r²SCAN run on LaRhAl11 intermetallic (space group C2/m, no. 12) finished: compression modulus = 94 GPa
r²SCAN run on manganese chromium vanadium selenide Mn2CrVSe6 (space group R3, no. 146) finished: compression modulus = 77 GPa
r²SCAN run on MnCoRuGa intermetallic (space group F-43m, no. 216) finished: compression modulus = 184 GPa
r²SCAN run on barium strontium palladium fluoride BaSrPdF6 (space group Aea2, no. 41) finished: compression modulus = 66 GPa